DFT results

r2SCAN meta-GGA gives tetragonal TlMgAcH (No. 129) a mean Bader charge (Ac) of 1.70 e, a mean Bader charge (Mg) of 1.33 e, a mean Bader charge (Tl) of -2.30 e and a mean Bader charge (H) of -0.74 e.
r2SCAN+U predicts that tetragonal CoLaSrO4 (No. 107) has a mean Bader charge (Sr) of 1.58 e, a mean Bader charge (La) of 2.10 e, a mean Bader charge (Co) of 1.50 e and a mean Bader charge (O) of -1.29 e.
r2SCAN+rVV10 gives monoclinic VTe2 (No. 12) a mean Bader charge (V) of 1.14 e and a mean Bader charge (Te) of -0.57 e.
r2SCAN meta-GGA gives IrO2F (Cc) a mean Bader charge (Ir) of 2.17 e, a mean Bader charge (O) of -0.77 e and a mean Bader charge (F) of -0.63 e.
r2SCAN meta-GGA predicts that Y3Ru2Ge (P4/mmm) has a mean Bader charge (Y) of 1.54 e, a mean Bader charge (Ru) of -1.62 e and a mean Bader charge (Ge) of -1.38 e.
r2SCAN+rVV10 predicts that monoclinic Pb2O2HI (No. 12) has a mean Bader charge (Pb) of 1.30 e, a mean Bader charge (O) of -1.26 e, a mean Bader charge (H) of 0.56 e and a mean Bader charge (I) of -0.64 e.
r2SCAN meta-GGA gives hexagonal PbRb2Si3O9 (No. 176) a mean Bader charge (Rb) of 0.89 e, a mean Bader charge (Pb) of 2.37 e, a mean Bader charge (Si) of 3.32 e and a mean Bader charge (O) of -1.57 e.
r2SCAN+U predicts that monoclinic FeSr2F7 (No. 14) has a mean Bader charge (Sr) of 1.74 e, a mean Bader charge (Fe) of 2.14 e and a mean Bader charge (F) of -0.80 e.